DFT results

Crystal & Symmetry & Case & Theory & Remark & Result \\
\hline
Pt₂Au₂ZrO₅ & P3̄m1 & - & r2SCAN & - & crystal density 11.12 g cm⁻³; ΔE vs. competing phases 182 meV atom⁻¹; cohesion energy 5.05 eV per atom; density of states at the Fermi level 0.13 per eV per atom \\
LaYMgO₄ & P2₁/c & - & r2SCAN & - & mean atomic volume 14 Å³/atom \\
Nd2TiVO6 & P4/mnc & - & r2SCAN & - & crystal density 6.78 g cm⁻³; density of states at the Fermi level 0.047 per eV per atom \\
Cr3GaC & Cmcm & (130) surface & r2SCAN & - & E_surf 1.8 J m⁻² \\
LaPtP & P63/mmc & - & r2SCAN & - & net magnetic moment μ 0.0 Bohr magnetons per atom \\
SnVF₄ & Pna2₁ & - & r2SCAN+U+rVV10 & the magnetic order is undecided & maximum on-site magnetic moment 2.26 μB; magnetic polarization J 0.42 T; energy change from FM to the most stable non-FM ordering 0.0 meV per magnetic atom \\
GaTe2O4F3 & Pc & - & HSE06+D3 & - & calculated minimum direct band gap 4.99 eV; crystal density 4.65 g cm⁻³ \\
La₂Co₃O₇ & P2₁ & - & r2SCAN & - & crystal density 5.68 g cm⁻³; ΔE vs. competing phases 95 meV atom⁻¹; cohesion energy 5.73 eV per atom \\
rock-salt lanthanum phosphide & Fm3̄m & - & r2SCAN+rVV10 & - & net magnetic moment μ 0.0 Bohr magnetons per atom \\
Ti₂SiO₆ & P3̄1m & - & r2SCAN & - & G 164 GPa; elastic modulus (E) 409 GPa \\
CrTa₂O₇ & I4̄m2 & double counting: following, bands: r2scan, kelvin: 600 & r2SCAN+DMFT at 600 K & - & smaller of the magnetic-ion shares of the valence and conduction band edge states in DMFT, taken as 0 when no gap exists or a wide band sets it 0.00 % \\
Ag₄PtSe₃ & P2₁/c & compare: mixture & RPBE & - & volume calculated with the RPBE functional 22.05 Å³/atom; formation energy computed using the RPBE functional -0.093 eV per atom \\
SrMg₂Pt & Cmcm & - & r2SCAN & - & bulk modulus 44 GPa \\
NdFeTe₃ & Cmcm & - & r2SCAN+rVV10 & - & formation energy -0.8 eV per atom \\
NaMgIrH₆ & P4̄3m & - & r2SCAN & - & formation energy -0.5 eV per atom \\
Co₃In & P4/nmm & - & r2SCAN & the magnetic order is undecided & maximum on-site magnetic moment 1.96 μB; magnetic polarization J 1.07 T; unsigned degree of spin polarisation at E_F 45 %; energy change from FM to the most stable non-FM ordering 0.0 meV per magnetic atom \\